DFT results

formula  space group  case  theory  remark  result
orthorhombic Ga4Pt5Ba2  #69  neutral missing Pt atom (site 1 of 3), 33-atom cell, from the pure elements  PET-OMAD-S (machine-learned potential)  -  defect formation energy 1.9 eV
tetragonal Zn2AuMn  #119  (100) facet, 8.0 Å film  r2SCAN  -  surface energy 1.3 J/m²
cubic AlFeCrHf  #216  -  r2SCAN  -  largest spin moment on one atom 3.406 μB; Poisson's ratio (Hill average) 0.197; longitudinal speed of sound in a polycrystal 5.505 km/s; transverse speed of sound in a polycrystal 3.382 km/s; elastic Debye temperature 454.3 K
trigonal W7V2  #164  Mo incorporated on the W sublattice (next to 1 V and 7 W), 1 in 28  r2SCAN  -  lattice constant a 4.421 Å; lattice constant c 8.130 Å; mean distance from the doped site to its 8 nearest neighbours 2.707 Å; change in volume per atom -0.064 %
rhombohedral Ti2WZr2C5  #166  P incorporated on the C sublattice (next to 6 Ti), 1 in 20  r2SCAN  -  substitution energy 0.4 eV
rhombohedral HfSc2Mg  #166  -  rVV10  -  density of states within about 0.2 eV of the Fermi level 1.379 states/eV per atom; mean Fermi velocity 1.788 10⁵ m/s
trigonal WNb5C3  #156  Zr incorporated on the W sublattice, 1 in 4  HSE06  -  density of states within about 0.4 eV of the Fermi level 0.293 states/eV per atom
TaIr3  R-3m  (0001) surface, 17.8 Å film  r2SCAN  -  surface energy 2.8 J/m²
orthorhombic Ag2CoSc3  #65  (010) facet, 6.8 Å film  r2SCAN  -  work function 3.4 eV
rhombohedral AlGa4N2As3  #160  neutral missing As atom (site 2 of 3), 30-atom cell  HSE06  -  density of states within about 0.4 eV of the Fermi level 0.108 states/eV per atom
orthorhombic HgMgTe2  #31  Cd incorporated on the Hg sublattice, 1 in 8  PET-OMat-S (machine-learned potential)  -  substitution energy -0.6 eV
Ag3Bi3ZrS8  R-3m  -  HSE06  -  energy of formation -0.5 eV per atom
orthorhombic CdBeSe2  #31  (100) facet, 5.8 Å film  HSE06  -  electron affinity 3.4 eV
orthorhombic AlZnCa  #44  (100) facet, 9.0 Å film  HSE06  -  computed band gap 0.0 eV
Pb2CdSeTe2  P-3m1  As substituting for Te, 1 in 8  optB88-vdW  doubtful: the moment doesn't fit the electron count, so bands are partly filled on this k-mesh  net spin moment of the cell 0.821 μB; largest spin moment on one atom 0.139 μB
tetragonal AlCu2Ti  #99  neutral missing Ti atom (site 1 of 3), 48-atom cell  r2SCAN  -  mean outward shift of the defect site's first shell of neighbours -0.090 Å; largest shift of a host atom 0.232 Å